Simulation summary

| formula | symmetry | method | result |
|---|---|---|---|
| vanadium tungsten phosphide (VWP4) | #8 | r²SCAN | N(EF) with SOC 0.32 per eV per atom; cohesive energy Ec including the spin-orbit interaction 4.82 eV/atom |
| Y4SiAsTe2 | #10 | r2SCAN+rVV10 | N(EF) with SOC 0.27 per eV per atom |